Computed values

Crystal & Symmetry & System & Theory & Wire-grid extinction ratio at 193 nm [dB] & Wire-grid transmittance at 193 nm [%] \\
\hline
tetragonal thallium indium ditelluride & I4/mcm, no. 140 & - & Meep, on r²SCAN+rVV10 with the gap of HSE06 & 14.8 & 30 \\
Y$_3$IrO$_7$ & Cmcm, no. 63 & - & Meep, on r²SCAN with the gap of HSE06 & 13.6 & 44 \\
chalcopyrite silver aluminium selenide & - & gap: HSE06, wavelength: 193, period: 100, width: 30, height: 250 & Meep, on r²SCAN+rVV10 with the gap of HSE06 & 53.5 & 11 \\
K$_4$Hf$_5$O$_{12}$ & P$\bar{3}$m1, no. 164 & - & Meep, on r²SCAN with the gap of HSE06 & 11.4 & 47 \\
Bi$_2$Ge$_2$Se$_5$ & P$\bar{3}$m1, no. 164 & - & Meep, on r²SCAN+D4 with the gap of HSE06 & 3.6 & 20 \\
BaSrSmSbO$_6$ & F$\bar{4}$3m, no. 216 & - & Meep, on r²SCAN with the gap of HSE06 & 3.2 & 75 \\
Rh2InAs & P21/c & - & Meep, on r²SCAN+rVV10 & 20.9 & 30 \\
Zr$_5$Sn$_3$ & P6$_3$/mcm, no. 193 & - & Meep, on r²SCAN & 23.8 & 32 \\
half-Heusler MgNiSb & F-43m & - & Meep, on r²SCAN+rVV10 & 19.2 & 35 \\
SnSb$_2$Te$_3$ & P3m1, no. 156 & - & Meep, on r²SCAN+rVV10 & 13.7 & 25 \\
Mg$_3$Pd$_4$Bi & Im$\bar{3}$m, no. 229 & - & Meep, on r²SCAN & 11.8 & 24 \\
Sc$_2$CuSi$_2$ & P4/mbm, no. 127 & - & Meep, on r²SCAN & 20.9 & 33 \\
orthorhombic indium monosulfide & - & - & Meep, on r²SCAN+U+rVV10 with the gap of HSE06 & 24.0 & 29 \\
Hf2SnSb3 & P-4m2 & - & Meep, on r²SCAN+rVV10 & 17.3 & 36 \\
PrAu2In4 & Pnma & - & Meep, on r²SCAN & 9.0 & 24 \\
La$_3$ScO & Pm$\bar{3}$m, no. 221 & - & Meep, on r²SCAN+rVV10 & 8.9 & 22 \\
Ca4LaTe5 & I4/mmm & - & Meep, on r²SCAN+rVV10 & 24.7 & 29 \\
TbScO3 & Pnma & - & Meep, on r²SCAN with the gap of HSE06 & 1.2 & 85 \\
Li$_3$Zn$_2$Sn$_4$ & P6$_3$/mmc, no. 194 & - & Meep, on r²SCAN & 5.6 & 27 \\
SrNi$_5$As$_3$ & Cmcm, no. 63 & - & Meep, on r²SCAN & 27.5 & 28 \\
Pd5GaP & P4/mmm & - & Meep, on r²SCAN & 22.1 & 27 \\
MnV$_2$O$_5$ & Cmcm, no. 63 & - & Meep, on r²SCAN+U with the gap of HSE06 & 16.3 & 41 \\
La2PbHO & I-4m2 & - & Meep, on r²SCAN+rVV10 & 18.1 & 26 \\
CdBeGe$_2$N$_4$ & I$\bar{4}$, no. 82 & - & Meep, on r²SCAN with the gap of HSE06 & 21.6 & 20 \\
BaIn$_2$Bi & Cmcm, no. 63 & gap: HSE06, wavelength: 193, period: 100, width: 30, height: 150 & Meep, on r²SCAN & 9.0 & 27 \\
Ti5Te4 & I4/m & - & Meep, on r²SCAN & 25.8 & 29 \\
Mn$_2$VO$_5$ & C2/c, no. 15 & - & Meep, on r²SCAN with the gap of HSE06 & 31.5 & 29 \\
Ca$_3$UN$_4$ & I4/mmm, no. 139 & - & Meep, on r²SCAN with the gap of HSE06 & 32.8 & 28 \\
SrMg$_4$Ga$_2$ & Cmmm, no. 65 & - & Meep, on r²SCAN & 0.7 & 19 \\
YCrO3 & Pnma & - & Meep, on r²SCAN with the gap of HSE06 & 11.0 & 45 \\
L12 Ni$_3$In & - & - & Meep, on r²SCAN & 16.6 & 27 \\
GaSnSb & I4mm & gap: HSE06, wavelength: 193, period: 100, width: 30, height: 150 & Meep, on r²SCAN+rVV10 & 5.9 & 27 \\